First-principles data

1. Si-I, (Pt_Si–As_Si) defect complex, lowest-energy structure taken separately for each charge: DD-r2SCAN relaxation volume ΔV_rel of the 0 charge state 0.4 Å3, minimum dE_f/dε over defect orientations for biaxial tensile strain in the (001) plane, charge state 0 -58 meV/%, maximum dE_f/dε over defect orientations for biaxial tensile strain in the (001) plane, charge state 0 24 meV/%, rate of change of the formation energy with uniaxial-stress tensile strain along [110], q = 0, lowest value over orientations -52 meV/%, strain derivative of the defect formation energy for uniaxial stress along [110] (tensile strain positive), charge state 0, maximum over defect orientations 71 meV/%
2. zinc blende GaN with Be on 4.17% of the cation sites and Si on 4.17% of the cation sites, stress-free, one quasi-random Ga44Be2Si2N48 cell: r2SCAN+rVV10 ECN of Ga 4.0, average length of bonds to Ga 1.941 Å, ECN of Si 4.0, average length of bonds to Si 1.771 Å, ECN of Be 3.9, average length of bonds to Be 1.812 Å
3. H/RuAl(100) (adatom, Al-terminated surface, preadsorbed CO at 11.2 nm⁻²), A = 1.07 nm²: rev-vdW-DF2 (remark: an adsorbed state may be short-lived) shortest H–Ru bond length between adsorbate and surface 1.68 Å
4. solid Yb2(dme)2(C3HF6O)6 (C3HF6O has SMILES [O-]C(C(F)(F)F)C(F)(F)F), ordered model of a disordered molecular solid, P21/c symmetry, primitive-cell Z = 2: rev-vdW-DF2 average length of the Yb–O bonds 2.241 Å, mean d(Yb···Yb), bridged 3.762 Å, intermolecular d_min(F···C) 2.94 Å, minimum intermolecular F–F distance 2.67 Å, intermolecular d_min(F···H) 2.47 Å